compound & space group & case & theory & remark & ⁹¹Zr anisotropic hyperfine coupling constant b (A∥ = a + 2b) [MHz] \\
\hline
HfZrO$_4$ (hafnium zirconate) & Pc, No. 7 & defect pair of hafnium-site tantalum and oxygen-site nitrogen, polar orthorhombic phase, Hf and Zr in alternate (001) planes, charge -1, spin 1/2, on the O site with 2 Hf and 2 Zr at a mean 2.19 Å, about C1 symmetry, nucleus: Zr with 7 O at 2.04 to 2.25 Å, 3.46 Å from the atom with the most spin & DD-PBE0 on HSE06 geometries & hardly checked against measurements for such a metal; the isotropic part lacks core polarization & 0.58 \\